the study of a defect (r2SCAN, against HSE06's band edges) predicts that Li_i in ordered Hf0.25Zr0.75O2 in P-42m, No. 111 has a defect's formation energy in mid-gap, under the growth that favours it of -0.23 eV and a mid-gap cost of interstitial Li from its element of -0.84 eV.
the study of a defect (r2SCAN, against HSE06's band edges) gives H_i in Ba2LaZr3AsO8 in Pmma, No. 51 a defect's formation energy in mid-gap, under the growth that favours it of 1.04 eV.
the study of a defect (r2SCAN+rVV10, against HSE06's band edges) gives interstitial H in Cu2MgSiTe4 in Pmn21 a defect's formation energy in mid-gap, under the growth that favours it of 1.40 eV.
the study of a defect (r2SCAN+rVV10, against HSE06's band edges) gives As_Se in ordered BSe0.5S0.5 in R3m, No. 160 a defect's formation energy in mid-gap, under the growth that favours it of 0.53 eV.
the study of a defect (r2SCAN+rVV10, against HSE06's band edges) gives H_i in Cd3BeTe4 in I-42m, No. 121 a defect's formation energy in mid-gap, under the growth that favours it of 1.89 eV.
the study of a defect (r2SCAN, against HSE06's band edges) predicts that Cu_i in La2Mo3O12 in C2/c, No. 15 has a defect's formation energy in mid-gap, under the growth that favours it of -0.03 eV and a mid-gap cost of interstitial Cu from its element of -0.03 eV.
the study of a defect (r2SCAN, against HSE06's band edges) gives H_i in Ge5S6 in F-43m, No. 216 a defect's formation energy in mid-gap, under the growth that favours it of 0.80 eV.
the study of a defect (r2SCAN+rVV10, against HSE06's band edges) predicts that H_i in Mg3SbN in Pm-3m, No. 221 has a defect's formation energy in mid-gap, under the growth that favours it of 1.53 eV.
the study of a defect (r2SCAN+rVV10, against HSE06's band edges) predicts that H_i in Ag2SiAs2 in I-42d, No. 122 has a defect's formation energy in mid-gap, under the growth that favours it of 1.71 eV.
the study of a defect (r2SCAN+rVV10, against HSE06's band edges) gives interstitial H in Hg4GeS6 in Cc a defect's formation energy in mid-gap, under the growth that favours it of 0.16 eV.
the study of a defect (r2SCAN+rVV10, against HSE06's band edges, with one trapped carrier's self-interaction removed) gives Si_P in ordered Sn0.5Ge0.5P2N4 in Pc, No. 7 a defect's formation energy in mid-gap, under the growth that favours it of 0.38 eV.
the study of a defect (r2SCAN+rVV10, against HSE06's band edges, with one trapped carrier's self-interaction removed) predicts that H_i in beta-GeSe2 has a defect's formation energy in mid-gap, under the growth that favours it of 1.45 eV.
the study of a defect (r2SCAN+rVV10, against HSE06's band edges) predicts that interstitial H in SbAsSe3 in Pnma has a defect's formation energy in mid-gap, under the growth that favours it of 1.20 eV.
the study of a defect (r2SCAN, against HSE06's band edges) gives Ta_Sn in SnAs2O5 in Pbcn, No. 60 a defect's formation energy in mid-gap, under the growth that favours it of 0.45 eV.
the study of a defect (r2SCAN, against HSE06's band edges, with one trapped carrier's self-interaction removed) predicts that Mg on Al's site in BiAlSiO5 in P21/c has a defect's formation energy in mid-gap, under the growth that favours it of -0.12 eV.
the study of a defect (r2SCAN, against HSE06's band edges) predicts that As_Se in LiCuZnAl2Se2S3 in C222_1, No. 20 has a defect's formation energy in mid-gap, under the growth that favours it of 0.99 eV.